{"formula": "(101) tetragonal BaMn2P2 surface", "sg": "No. 139", "case": "3.6-Å-thick slab", "xc": "PBE", "density of states within about 0.2 eV of the Fermi level [states/eV per atom]": 0.813, "spin polarisation near the Fermi level [%]": -56.66, "largest spin moment on one atom [μB]": 3.236}
{"formula": "Ir2P", "case": "thin film exposing the (111) face, ~10 Å thick, outermost Ir replaced by Ru", "xc": "r2SCAN", "density of states within about 0.2 eV of the Fermi level [states/eV per atom]": 0.712}
{"formula": "(010) monoclinic Hf2SiSn surface", "sg": "No. 11", "case": "5.9-Å-thick slab", "xc": "PBEsol", "density of states within about 0.2 eV of the Fermi level [states/eV per atom]": 0.450}
{"formula": "(111) L12 Fe3Ni surface", "case": "8.0-Å-thick slab", "xc": "PBE", "density of states within about 0.2 eV of the Fermi level [states/eV per atom]": 1.218, "spin polarisation near the Fermi level [%]": -25.26, "largest spin moment on one atom [μB]": 2.625}
{"formula": "LaCuSbO", "sg": "P4/nmm", "case": "(100) surface, 8.2 Å film", "xc": "PBE+D3(BJ)", "density of states within about 0.2 eV of the Fermi level [states/eV per atom]": 0.381}
{"formula": "NbMoN2", "sg": "P-6m2", "case": "(11-20) surface, 7.3 Å film", "xc": "PBEsol", "density of states within about 0.2 eV of the Fermi level [states/eV per atom]": 0.416}
{"formula": "TiSi2", "case": "thin film exposing the (001) face, ~7 Å thick, outermost Si replaced by Al", "xc": "WC", "density of states within about 0.2 eV of the Fermi level [states/eV per atom]": 0.851}
{"formula": "(010) orthorhombic Ti2CN surface", "sg": "No. 65", "case": "17.0-Å-thick slab", "xc": "r2SCAN", "density of states within about 0.2 eV of the Fermi level [states/eV per atom]": 0.276}